orthorhombic Cs2GeF2Br3Cl (Fmm2) was studied in PBEsol (remark: doubtful), where its directionally averaged hole effective mass (harmonic mean) equals 1.023 mₑ.